crystal	symmetry	theory	result
HfTaN₃	C2/m	DFT-r2SCAN	mass per unit volume 9.58 g/cm³; formation energy with respect to competing phases 58 meV/atom; cohesive energy of the solid 7.23 eV atom⁻¹
RuNb₂O₅	Imm2	DFT-r2SCAN	mass per unit volume 5.17 g/cm³; formation energy with respect to competing phases 378 meV/atom; cohesive energy of the solid 6.32 eV atom⁻¹
Ni₄AlSi₃	P-6m2	DFT-r2SCAN	mass per unit volume 6.11 g/cm³; formation energy with respect to competing phases 63 meV/atom; cohesive energy of the solid 4.99 eV atom⁻¹; density of states at the Fermi energy 0.22 per eV per atom
Li₂Ti₂VN₅	Ama2	DFT-r2SCAN	mass per unit volume 3.98 g/cm³; formation energy with respect to competing phases 45 meV/atom; cohesive energy of the solid 5.44 eV atom⁻¹